| Formula | Symmetry | System | Theory | Remark | Result |
|---|---|---|---|---|---|
| IrAl | Pm-3m | free-standing 2.44 nm diameter [100] nanowire, 104 atoms per repeat, as Al52Ir52, 300 K, current along the wire | PBEsol on rescaled r²SCAN geometries | not checked against measurements | ballistic conductance Gb 30.6 G₀; Sharvin conductance per unit cross section GSh/A 0.509 ×10¹⁵ S/m²; ballistic conductance per area normalized to the bulk value 1.49; electrical conductivity normalized to the bulk value for the same constant relaxation time 1.14 |
| Pd2Al3 | P-3m1 | free-standing 0.82 nm diameter [0001] nanowire, 17 atoms per repeat, as Al10Pd7, 300 K, current along the wire | PBEsol on rescaled r²SCAN geometries | not checked against measurements | ballistic conductance Gb 4.35 G₀; Sharvin conductance per unit cross section GSh/A 0.647 ×10¹⁵ S/m²; ballistic conductance per area normalized to the bulk value 1.40; electrical conductivity normalized to the bulk value for the same constant relaxation time 0.963 |
| Ta2N (tantalum heminitride) | P-3m1, no. 164 | free-standing [10-10] nanowire (d = 0.44 nm), 6-atom Ta4N2 repeat unit, axial transport at 300 K | PBEsol + non-self-consistent spin-orbit coupling on rescaled r²SCAN geometries | not checked against measurements; functionals differ widely on its moments | G_ball (ΔEF = -0.2 eV) 3.59 G₀; G_ball (ΔEF = -0.1 eV) 3.75 G₀; G_ball (ΔEF = +0.1 eV) 2.92 G₀; G_ball (ΔEF = +0.2 eV) 2.05 G₀ |
| AuAl2 (purple gold) | Fm-3m, no. 225 | free-standing [110] nanowire (d = 0.47 nm), 4-atom Al3Au repeat unit, axial transport at 300 K | PBEsol on rescaled r²SCAN geometries | not checked against measurements; partly reconstructed from the ideal cut | ballistic conductance Gb 3.01 G₀; Sharvin conductance per unit cross section GSh/A 1.37 ×10¹⁵ S/m²; ballistic conductance per area normalized to the bulk value 1.92; electrical conductivity normalized to the bulk value for the same constant relaxation time 1.74 |
| Re (rhenium) | P6_3/mmc, no. 194 | free-standing [10-10] nanowire (d = 0.77 nm), temperature 300 K, axial current flow, 15 atoms in the 1D unit cell | PBEsol on rescaled r²SCAN geometries | not checked against measurements | G_ball (ΔEF = -0.2 eV) 4.14 G₀; G_ball (ΔEF = -0.1 eV) 2.59 G₀; G_ball (ΔEF = +0.1 eV) 5.09 G₀; G_ball (ΔEF = +0.2 eV) 5.45 G₀ |
| Al3Zr (zirconium trialuminide) | I4/mmm, no. 139 | free-standing [100] nanowire (d = 0.81 nm), D0_23, 12-atom axial repeat (Al9Zr3), T = 300 K, axial transport | PBEsol + non-self-consistent spin-orbit coupling on rescaled r²SCAN geometries | not checked against measurements; functionals differ widely on its moments; its moments gain little, and may vanish with more k-points | G_ball (ΔEF = -0.2 eV) 5.78 G₀; G_ball (ΔEF = -0.1 eV) 5.19 G₀; G_ball (ΔEF = +0.1 eV) 3.69 G₀; G_ball (ΔEF = +0.2 eV) 1.78 G₀ |
| Ir (iridium) | Fm-3m, no. 225 | free-standing [110] nanowire (d = 2.15 nm), temperature 300 K, axial current flow, 69 atoms in the 1D unit cell | PBEsol on rescaled r²SCAN geometries | not checked against measurements | G_ball (ΔEF = -0.2 eV) 69.6 G₀; G_ball (ΔEF = -0.1 eV) 72.5 G₀; G_ball (ΔEF = +0.1 eV) 66.7 G₀; G_ball (ΔEF = +0.2 eV) 67.0 G₀ |
| RhSi (rhodium monosilicide) | Pnma, no. 62 | free-standing [100] nanowire (d = 0.79 nm), 20-atom Rh10Si10 repeat unit, axial transport at 300 K | PBEsol on rescaled r²SCAN geometries | not checked against measurements; partly reconstructed from the ideal cut; gapped, so only thermal carriers conduct and the value is very unsure | ballistic conductance Gb 0.191 G₀; Sharvin conductance per unit cross section GSh/A 0.0303 ×10¹⁵ S/m²; ballistic conductance per area normalized to the bulk value 0.253; electrical conductivity normalized to the bulk value for the same constant relaxation time 0.191 |